First-principles data

With optB88-vdW//rev-vdW-DF2, we obtain for the dissociation of adsorbed CNC(CH3)NC into adsorbed CNC(CH2)NC and H on Ni(111) (remark: the same calculation in rev-vdW-DF2 missed its lab check) an ETS − EIS, with the adsorbed reactant as initial state of 1.74 eV.
With DFT-r2SCAN, we obtain for an In atom (bonded to 6 O; 3.74 Å from the defect) at an O vacancy (charge +2; the missing O was bonded to 4 In; nearest metals In at 2.1 Å, In at 2.2 Å, In at 2.4 Å, In at 2.7 Å and In at 3.2 Å) in amorphous indium gallium oxide with an atomic In:Ga ratio of 2:1 (remark: not checked against measurements; a learned potential made the glass; without the cell's charged background, about 0.2 eV higher per unit of positive charge; with the core hole its sign may differ) an initial-state In 1s core-level binding energy shift relative to the In average in the defect-free film of -0.02 eV and a ΔEB(In 1s, initial state) with respect to the same site in the defect-free cell of 0.06 eV.
Calculations on a surface W atom (bonded to 10 W, and to C of the adsorbate; level with the adsorbate-free surface's top heavy atom) beside intact adsorbed Ta(NMe2)5 on bare W(110) (coverage 0.88 per nm²) with RPBE ΔSCF on r²SCAN+rVV10 geometries (remark: its lab check passed, but had no case like this; partly dissociated, with a bond stretched by over 18%; at best metastable, as a reacted form is lower) yield a W 4f7/2 core-level binding energy (CLBE, Fermi-level reference, aligned to one measured peak) of 31.18 eV and an EB(W 4f7/2) − EB(substrate W 4f7/2) of -0.21 eV.
Calculations on the recoil ejection of Ti from the surface of clean TiN(100) after replacing N with 2 O at 8.4 nm⁻² (0.71 nm² slab at 0 K, Ti launched at 15.6 eV along the outward normal from 0.61 Å below the top atom, 4 bonds to substrate O, single run) with r²SCAN molecular dynamics yield a strongest attractive force pulling the titanium atom back towards the surface of 5.43 eV/Å, an upward shift of the titanium atom where the force is largest of 2.05 Å, an emission angle with respect to the normal at the moment the titanium escapes the surface of 17 degrees, an in-plane kinetic energy of Ti on leaving the surface of 0.07 eV, a slab KE as Ti clears the surface of 2.28 eV and a displacement of the most displaced slab atom as the titanium atom clears the surface of 1.80 Å.